[PBE0] C-type Gd2O3: calculated E_g = 5.88 eV [experiment: band gap 5.6 eV]
[G0W0 from r²SCAN, plus r²SCAN's shift by spin-orbit coupling] Cs2MgGe3Se8 (space group P212121), on the r2SCAN+rVV10 structure: calculated E_g = 3.06 eV [experiment: band gap 2.04 eV (orthorhombic)]
[DD-RSH-CAM with spin-orbit coupling] antifluorite Na2Se, geometry from r2SCAN plus rVV10 nonlocal correlation: calculated E_g = 4.17 eV
[G0W0 from r²SCAN] hexagonal Zn2Mo3O8 (space group P6_3mc, no. 186), at the r2SCAN+U geometry: calculated E_g = 2.90 eV [experiment: band gap 1.9 eV]